* AgCo₃NbNi (R3m), -0.75% biaxial strain in the (0001) plane: r2SCAN meta-GGA density of states within about 0.2 eV of the Fermi energy 0.784 states/eV per atom, degree of spin polarisation around EF -30.01 %, largest atomic spin magnetic moment 1.644 Bohr magnetons, energy difference ΔE with respect to the unstrained lattice 1.850 meV/atom, average in-plane stress (tensile positive) -3.195 GPa
* BaCa₂Pb₃S₆ (C2/m): DFT (PBEsol) electron effective mass 0.28 m_0
* GaNbNi₄ (P-1): DFT (PBEsol) (remark: doubtful: the average over energy may be far from the value at the Fermi level itself, and can even change the other way) density of states within about 0.4 eV of the Fermi energy 0.682 states/eV per atom
* Ba₂GeZn (Fm-3m): MS1 cell volume per atom 33.4 Å³/atom